Simulation summary

With HSE06 ΔSCF on r2SCAN geometries, we obtain for an In atom (neighbours O at 2.10, 2.12, 2.17, 2.18, 2.18 and 2.35 Å; nearest metal In at 3.03 Å) in amorphous indium gallium zinc oxide with an atomic ratio of In:Ga:Zn = 4:1:1 (quenched structure 3, no defects) (remark: not checked against measurements; a learned potential made the glass) a core-level In 3d binding-energy shift (relative to its element's mean in the defect-free film) of -0.11 eV.
With HSE06 ΔSCF on r2SCAN+rVV10 geometries, we obtain for a C atom (bonded to 3 H and Si; one of 3 alike) of intact adsorbed SiHMe3 on bare (100)-oriented silicon surface with asymmetric dimers in a primitive (2×2) pattern (surface coverage 0.85 nm⁻²) (remark: not checked against measurements) a core-level C 1s binding-energy shift (relative to C bonded to 3 H and Si in gaseous SiHMe3) of -0.37 eV.
Calculations on CaZn11 [I41/amd] (r2SCAN structure) with r2SCAN + Boltzmann transport with a constant relaxation time (remark: this method missed its lab check on Hall coefficients for a constant mean free path; the mean Hall coefficient's sign depends on the scattering that is assumed) yield an ordinary weak-field Hall coefficient at 295 K (negative if electron-like) (field along a) of -2.65 ×10⁻¹⁰ m³/C, an ordinary weak-field Hall coefficient at 295 K (negative if electron-like) (field along c) of 0.209 ×10⁻¹⁰ m³/C and an ordinary weak-field Hall coefficient at 295 K (negative if electron-like) (averaged over directions) of -1.69 ×10⁻¹⁰ m³/C.
Calculations on interstitial H in amorphous In-Ga-Zn oxide (In:Ga:Zn = 5:1:3) (168-atom sample no. 4) with HISS + transition-state theory with r2SCAN prefactors (remark: a learned potential made the glass; the activation energy is too high, to judge by measurements) yield a log10 of the defect's diffusivity in cm²/s (charge +1, at 100 °C) of -20.8, a log10 of the defect's diffusivity in cm²/s (charge +1, at 200 °C) of -16.8, a log10 of the defect's diffusivity in cm²/s (charge +1, at 300 °C) of -14.3 and a log10 of the defect's diffusivity in cm²/s (charge +1, at 400 °C) of -12.4.